MgHgTe2 (space group #160), neutral Te monovacancy (next to 1 Hg and 3 Mg), 28-atom supercell by r2SCAN -> mean outward shift of the defect site's first shell of neighbours -0.187 Å, largest shift of a host atom 1.938 Å